According to PBE+D3(BJ), AsI3 (R-3) (remark: doubtful) has a m_e* of 0.49 m0. According to PBEsol, InGa5Al2P6Sb2 (Fmm2) has a m_e* of 0.11 m0. According to PBE+D3(BJ), monoclinic TiCl4 (titanium tetrachloride) (C2/c, monoclinic) has a m_e* of 4.85 m0. According to LDA, a two-dimensional crystal of monoclinic ordered In0.25Ga0.75Se (Cm, monoclinic) (number of layers: 2) has a m_e* of 0.14 m0. According to mBJ, monoclinic YSc4AlN6 (Pm, monoclinic) has a m_e* of 0.35 m0. At the PBE+D3 level, triclinic SnSi2S3O3 (P1, triclinic) shows a m_e* of 0.52 m0. According to LDA, trigonal InGaAlP3 (P3m1, trigonal) has a m_e* of 0.11 m0. At the PBE+D3(BJ) level, a two-dimensional crystal of 1T-SnSSe (number of layers: 2) shows a m_e* of 0.34 m0. According to r²SCAN+D3(BJ), monoclinic ordered W0.5Mo0.5Te2 (Cm, monoclinic) (remark: doubtful) has a m_e* of 0.54 m0. At the LDA level, Mg4Se3Te (Cm) shows a m_e* of 0.19 m0. According to PBE+D4, tetragonal Rb4SrMgZn2F12 (I4/mmm, tetragonal) has a m_e* of 0.57 m0. According to LDA, CaZrO3 (P3m1) (remark: doubtful) has a m_e* of 1.25 m0. At the PBE+D3(BJ) level, trigonal MgHgZnTe3 (P3m1, trigonal) shows a m_e* of 0.06 m0. At the LDA+U level, monoclinic CdMnCl4 (C2/m, monoclinic) shows a m_e* of 0.42 m0. According to PBE, monoclinic WTeO6 (P21, monoclinic) has a m_e* of 0.67 m0. At the PBEsol level, Cs4HfZrBr12 (R-3m) (remark: doubtful) shows a m_e* of 1.80 m0. At the LDA level, monoclinic NaLiTaNbO6 (C2, monoclinic) (remark: doubtful) shows a m_e* of 2.98 m0. At the rev-vdW-DF2 level, a two-dimensional crystal of monoclinic SnPt2S2Se4 (C2, monoclinic) (number of layers: 2) (remark: doubtful) shows a m_e* of 1.67 m0. At the PBEsol level, monoclinic Na3Li2ReO6 (C2, monoclinic) shows a m_e* of 1.74 m0. According to LDA, orthorhombic Y3InAlN5 (Imm2, orthorhombic) has a m_e* of 0.32 m0. According to PBE, orthorhombic CsRbNa4B2O6 (Pmm2, orthorhombic) has a m_e* of 0.44 m0. At the PBEsol level, orthorhombic Y2Sc4AlGaN8 (Cmmm, orthorhombic) shows a m_e* of 0.26 m0. At the r²SCAN+D3(BJ) level, triclinic Hf4S4TeSe3 (P1, triclinic) (remark: doubtful) shows a m_e* of 0.63 m0. According to r²SCAN, monoclinic Mg2Cd2HgSSe4 (Pm, monoclinic) has a m_e* of 0.12 m0.